Within r2SCAN, the strontium scandium iridium oxide Sr3ScIrO6 (space group R-3c) is found to have a net magnetic moment of 0.00 μB/atom.
Within vdW-DF-cx, Hf2CBi2 (0001) (space group R-3m) is found to have a work function of 4.11 eV.
Within r2SCAN, the copper aluminum oxide CuAl5O9 (space group P321) (remark: the magnetic order is undecided) is found to have a net magnetic moment of 0.13 μB/atom.
Within r2SCAN+U, the (10-13) surface plane of majindeite (Mg2Mo3O8) (remark: may be polar) is found to have a surface energy of 1.45 J/m2.